Calculations on AlMg3O8ScSi (space group Cm) with r²SCAN yield an enthalpy of mixing ΔH_mix from the Cm end members Mg3Sc2SiO8 and Mg3Al2SiO8 of 26.21 meV atom⁻¹.